Computed values

Crystal, Symmetry, Method, Result
Cl4 Gd2 S1, #15, PBEsol, largest local spin magnetic moment μ_spin 6.929 μ_B
CaO2, Pna21, HSE06, computed band gap 5.90 eV